With HSE06 on r2SCAN geometries, we obtain for a Ga atom (bonded to 5 O; 3.35 Å from the defect) at interstitial H (charge -1; as H on metal; nearest metals Ga at 1.7 Å, Zn at 1.8 Å, Ga at 2.8 Å, Ga at 3.0 Å and Ga at 3.1 Å) in amorphous phase of In-Ga-Zn-O with 1:4:1 cation stoichiometry (remark: such values missed their lab check; a learned potential made the glass; usually not the lowest form at this charge) a gallium-71 quadrupolar coupling C_Q of 17.8 MHz.